Calculated properties

B3LYP-D4/C-PCM with 12 explicit outer waters gives aqueous-phase [Co(NH2OH)(OH)(H2O)4]+ (octahedral, quartet, ligand bound by 1 amine N, protonated at O on N; ligand, in any protonation state: hydroxylamine) an average bond distance between Co and the amine N of the ligand of 2.182 angstrom, a mean Co–O(hydroxido) bond length of 2.057 angstrom, a Co–water bond distance (avg.) of 2.170 angstrom, a n_HB donated to outer-shell waters of 9 and a H-bond count with outer waters (solute as acceptor) of 5. B3LYP-D4/C-PCM with 12 explicit outer waters predicts that the aqueous [Co(C2H7NO)(H2O)4]²⁺ ion (octahedral, quartet, ligand bound by 1 alcohol OH and 1 amine N, protonated at coordinated alcohol O; ligand, in any protonation state: ethanolamine) has an average bond distance between Co and the amine N of the ligand of 2.127 angstrom, a mean bond length from Co to the ligand's alcohol OH of 2.172 Å, a Co–water bond distance (avg.) of 2.158 angstrom, a n_HB donated to outer-shell waters of 10 and a H-bond count with outer waters (solute as acceptor) of 4. B3LYP-D4/C-PCM with 12 explicit outer waters gives aqueous [Co(C4H13N3)(H2O)3]²⁺ (octahedral, quartet, ligand bound by 3 amine N; ligand, in any protonation state: diethylenetriamine) an average bond distance between Co and the amine N of the ligand of 2.161 angstrom, a Co–water bond distance (avg.) of 2.188 angstrom, a n_HB donated to outer-shell waters of 8 and a H-bond count with outer waters (solute as acceptor) of 3. B3LYP-D4/C-PCM with 12 explicit outer waters predicts that the aqueous [Co(C2H8N2)(H2O)4]²⁺ ion (octahedral, quartet, ligand bound by 2 amine N; ligand, in any protonation state: ethylenediamine) has an average bond distance between Co and the amine N of the ligand of 2.149 angstrom, a Co–water bond distance (avg.) of 2.168 angstrom, a n_HB donated to outer-shell waters of 8 and a H-bond count with outer waters (solute as acceptor) of 3.